crystal; symmetry; case; theory; result
CoRhAl2; No. 123; -; r²SCAN; net magnetic moment 0.09 μB per atom
ScBa2NbO6; P4/mmm; -; PBEsol; "density 6.130 g/cm³; mean distance to the nearest neighbour 2.161 Å; lattice constant a 4.088 Å; lattice constant c 8.243 Å; mean distance from the Ba site to its 12 nearest neighbours 2.905 Å"
Ge2BiSb3Te8; No. 160; -0.5% (0001) biaxial strain; LDA; density of states within about 0.4 eV of the Fermi level 0.401 states/eV per atom
SbB2P3; No. 63; -; PBEsol; "density 3.487 g/cm³; mean distance to the nearest neighbour 1.968 Å; lattice constant a 3.159 Å; lattice constant b 26.50 Å; lattice constant c 5.376 Å; mean distance from the Sb site to its 5 nearest neighbours 2.848 Å"